First-principles data

At the SevenNet-0+D3(BJ) (machine-learned potential) level, CuAsF5 [C2/c] (remark: not the ground state) shows a cell volume per atom of 14 A^3/atom.

At the DFT-LDA level, ZrSc₂Pt₃Zn₃ [Amm2] shows a cell volume per atom of 17 A^3/atom.

According to DFT (PBEsol), BaGaGeH [P3m1] has a cell volume per atom of 20 A^3/atom.

According to r2SCAN meta-GGA, LaBiO₄ [I4₁/a] has a cell volume per atom of 15 A^3/atom.